First-principles data

r²SCAN run on Ni4Ti3Zn(0001) slab [R-3m, No. 166], without spin polarization finished: work function = 4.63 eV
r²SCAN run on N5Sc4Zr(0 0 1) slab [I4/m, No. 87] finished: work function = 2.35 eV
r²SCAN run on NSi3Zr5(10-11) slab [P6_3/mcm, No. 193] finished: work function = 3.20 eV
GGA-PBEsol run on BaGa3Os(1 0 0) slab [Pm-3m, No. 221] finished: work function = 2.89 eV
r²SCAN run on α-titanium(20-21) slab [P6_3/mmc, No. 194] finished: work function = 3.89 eV; vs experimental value: Ti (P63/mmc): work function = 4.14 eV (contact potential)
r2SCAN+rVV10 run on Sc2RuCu [P4/mmm], (102) surface finished: work function = 3.85 eV
GGA-PBEsol run on IrNTi3(1 2 1) slab [Imma, No. 74] finished: work function = 2.90 eV
r²SCAN run on AlAu2(0 1 1) slab [Pnma, No. 62] finished: work function = 4.41 eV
r²SCAN run on COTi4(1 1 0) slab [Imma, No. 74] finished: work function = 3.84 eV
r²SCAN run on NbOsSi [Pnma], (110) surface finished: work function = 4.37 eV
r²SCAN run on TaAl [Cmmm], (110) surface finished: work function = 3.78 eV
GGA-PBEsol run on B32 InLi(3 3 1) slab finished: work function = 3.76 eV
r²SCAN run on Au4Ca3Ga4(1 2 1) slab [Immm, No. 71] finished: work function = 3.68 eV
r2SCAN+rVV10 run on AlNZr2 MAX phase(10-11) slab finished: work function = 3.94 eV
r²SCAN run on B3NbSc(0 1 0) slab [Cmcm, No. 63] finished: work function = 3.71 eV
r²SCAN run on Rh6Ti5V(1 2 1) slab [Immm, No. 71] finished: work function = 3.97 eV
r²SCAN run on Cd2Mg2Pd(1 0 5) slab [I4/mmm, No. 139] finished: work function = 4.08 eV
r²SCAN run on NbRhP [Pnma], (112) surface finished: work function = 4.51 eV
r²SCAN run on O4Ti2V(1 0 0) slab [Fdd2, No. 43] finished: work function = 3.61 eV
r²SCAN run on Be2Mn(11-22) slab [P6_3/mmc, No. 194] finished: work function = 4.49 eV
r²SCAN run on PrPd2Si2 [I4/mmm], (102) surface finished: work function = 3.57 eV
GGA-PBEsol run on La3Ni3Zn(0 1 0) slab [Cmcm, No. 63], without spin polarization finished: work function = 2.25 eV
r²SCAN run on Ni3Ru3Ta2(1 1 2) slab [Pmmm, No. 47] finished: work function = 4.92 eV
r2SCAN+rVV10 run on La4O4Sb3(1 0 1) slab [I4/mmm, No. 139] finished: work function = 3.18 eV